Crystal & Space group & Case & Theory & Remark & Result \\
\hline
CaSn2F6 & P-1 & La on Ca's site & r2SCAN+rVV10 with HSE06 band edges & - & no. of unpaired electrons for defect charge +1 0.00; no. of unpaired electrons for defect charge 0 1; no. of unpaired electrons for defect charge -1 0.00 \\
PrNi2Ge2 & I4/mmm & (101) surface, ending in half a plane of Pr over Ni & r2SCAN & - & change in distance of the outermost Pr atoms from the slab midplane on relaxation -0.27 Å \\
Ba3(BO3)As & P63/mmc & Fe on Ba's site, site 2b at 0 0 0.25 & r2SCAN with HSE06 band edges & - & photoluminescence linewidth at room temperature for recombination of a valence-band hole with the defect in charge state -1 0.54 eV \\
Ba$_3$SiO$_5$ & I4/mcm & Ho on the Ba site (Ho$_{\mathrm{Ba}}$), 8h position, fractional coordinates 0.18, 0.68, 0 & r2SCAN with HSE06 band edges & further charges may be stable & non-4f unpaired-electron count for net charge +1 0.00; non-4f unpaired-electron count for net charge 0 1 \\
AgCd$_2$InS$_4$ & I$\bar{4}$2m & In monovacancy (V$_{\mathrm{In}}$), in the growth environment that most promotes this defect & r2SCAN+rVV10 with HSE06 band edges & further charges may be stable & energy of formation for net charge +3 with the electron chemical potential at the VBM 1.80 eV; energy of formation for net charge +2 with the electron chemical potential at the VBM 1.86 eV; energy of formation for net charge +1 with the electron chemical potential at the VBM 2.17 eV; energy of formation for net charge 0 with the electron chemical potential at the VBM 2.76 eV; energy of formation for net charge -1 with the electron chemical potential at the VBM 3.70 eV; energy of formation for net charge -2 with the electron chemical potential at the VBM 5.17 eV \\
MgCd$_2$ZnTe$_4$ & I$\bar{4}$ & Al on the Mg site (Al$_{\mathrm{Mg}}$), in the growth environment that most promotes this defect & r2SCAN+rVV10 with HSE06 band edges & - & energy of formation for net charge +1 with the electron chemical potential at the VBM -1.11 eV; energy of formation for net charge 0 with the electron chemical potential at the VBM 1.01 eV; energy of formation for net charge -1 with the electron chemical potential at the VBM 3.50 eV \\
CuInSeS & Cc & Cu monovacancy (V$_{\mathrm{Cu}}$) & DD-RSH-CAM & - & trap level E$_t$ − E$_v$ (−1/0) 0.05 eV; trap depth E$_c$ − E$_t$ (−1/0) 1.33 eV \\
α-Zn2V2O7 & C2/c & interstitial H & DD-RSH-CAM & - & trap level E$_t$ − E$_v$ (0/+1) 2.59 eV; trap depth E$_c$ − E$_t$ (0/+1) 3.22 eV \\
Sr$_2$BiV$_3$O$_{11}$ & P$\bar{1}$ & Mn on the vanadium site (Mn$_{\mathrm{V}}$), Wyckoff site 2i, x = 0.14, y = 0.11, z = 0.84 & HSE06 & - & trap level E$_t$ − E$_v$ (−2/−1) 2.72 eV; trap depth E$_c$ − E$_t$ (−2/−1) 1.33 eV \\
InGaZnO4 & P2/m & Si on Ga's site next to Sn on Ga's site, an ordered alloy & PBE0 & at or just beyond a band edge in HSE06 & trap level E$_t$ − E$_v$ (0/+2) 3.42 eV; trap depth E$_c$ − E$_t$ (0/+2) 0.26 eV \\
KPa(AsO$_4$)$_2$ & P$\bar{3}$m1 & - & r2SCAN & - & first-neighbor distance r(As–O) 1.62 Å; first-neighbor distance r(Pa–O) 2.15 Å; first-neighbor distance r(K–O) 2.97 Å \\
cubic diamond (C) & - & complex of substitutional Ge and a C self-interstitial (Ge$_{\mathrm{C}}$–C$_{\mathrm{i}}$) & HSE06 & Ge_C–C_i(-2) may not be converged & binding energy of the complex for Ge$_{\mathrm{C}}^{0}$ + C$_{\mathrm{i}}^{-2}$ -> (Ge$_{\mathrm{C}}$–C$_{\mathrm{i}}$)$^{-2}$ (positive = bound) 2.63 eV \\